formula	case	method	remark	result
amorphous In-Zn oxide (In:Zn = 5:1)	In atom (neighbours O at 2.15, 2.23, 2.33, 2.34, 2.51 and 2.56 Å; H at 1.73 Å; nearest metal Zn at 3.29 Å; 1.73 Å from the defect) at an O vacancy with one H 2.8 Å away (charge -1; as H on metal; the missing O was bonded to 3 In; the metals nearest to the vacant site are In at 1.5 Å, In at 1.9 Å, In at 2.3 Å, In at 2.8 Å and In at 3.4 Å)	r²SCAN	such values missed their lab check, which had only other elements; a learned potential made the glass; metals trap two of the electrons, and in HSE06 such forms are almost never as stable as charge +1	nuclear quadrupole interaction constant C_Q(¹¹⁵In) -427 MHz; asymmetry ηQ of the quadrupole coupling tensor 0.28
amorphous In-Zn oxide (In:Zn = 2:1)	In atom (bonded to 5 O; 2.49 Å from the defect) at an O vacancy holding one H (charge -1; as H on metal; the missing O was bonded to 2 In and 2 Zn; nearest metals Zn at 2.1 Å, Zn at 2.2 Å, In at 2.5 Å, In at 2.5 Å and In at 3.2 Å)	LAK on r²SCAN geometries	such values missed their lab check, which had only other elements; a learned potential made the glass; the structure isn't a minimum in HSE06; it may ionize in a larger cell; metals trap two of the electrons, and in HSE06 such forms are almost never as stable as charge +1; includes a lasting rearrangement of the glass	nuclear quadrupole interaction constant C_Q(¹¹⁵In) 240 MHz
amorphous In2O3	In atom (bonded to 5 O at 2.05 to 2.28 Å) (the higher in coupling of 2 such), defect-free, quenched sample 5	r²SCAN with semicore states	such values missed their lab check, which had only other elements; a learned potential made the glass	nuclear quadrupole interaction constant C_Q(¹¹⁵In) 161 MHz
amorphous In-Ga oxide (In:Ga = 3:1)	In atom (bonded to 5 O; to 6 O without the defect; 2.37 Å from the defect) at an O vacancy (charge 0; the missing O was bonded to 3 In and 1 Ga; nearest metals In at 1.5 Å, In at 2.4 Å, Ga at 2.5 Å, In at 2.6 Å and In at 2.8 Å)	r²SCAN	such values missed their lab check, which had only other elements; a learned potential made the glass; it may ionize in a larger cell; includes a lasting rearrangement of the glass	nuclear quadrupole interaction constant C_Q(¹¹⁵In) 212 MHz; asymmetry ηQ of the quadrupole coupling tensor 0.55